compound & space group & theory & remark & formation energy referenced to the I4/mmm phases of BaAg2Zn2 and BaPd2Zn2 [meV atom⁻¹] \\
\hline
Ba2Ag3PdZn4 & C222, orthorhombic & r²SCAN+SOC & doubtful: it includes the strain energy of another functional's geometry & 5.520 \\